{"formula": "Ni₄AlGe", "sg": "Pmc2₁", "case": "neutral Ni vacancy (next to 3 Al, 2 Ge and 8 Ni), 24 atoms per supercell", "xc": "TM", "density of states within about 0.4 eV of the Fermi energy [states/eV per atom]": 0.540}
{"formula": "ordered Sn₀.₅Ge₀.₅", "sg": "P4̄m2", "case": "As substituting for Ge (next to 2 Ge and 2 Sn), site fraction 1/16", "xc": "PBEsol", "density of states within about 0.4 eV of the Fermi energy [states/eV per atom]": 0.164}
{"formula": "TaNbW2Co12", "sg": "P3m1", "case": "neutral Co vacancy (next to 8 Co, 2 Nb, 1 Ta and 1 W), 48-atom cell", "xc": "PBEsol", "density of states within about 0.4 eV of the Fermi energy [states/eV per atom]": 0.945, "electron spin polarization in an energy window around EF [%]": -1.29, "total spin magnetic moment of the cell [Bohr magnetons]": 1.099, "largest atomic spin magnetic moment [Bohr magnetons]": 0.101}
{"formula": "ScZn₂Ge", "sg": "P4/mmm", "case": "In substituting for Ge, site fraction 1/8", "xc": "PBEsol", "density of states within about 0.4 eV of the Fermi energy [states/eV per atom]": 0.307}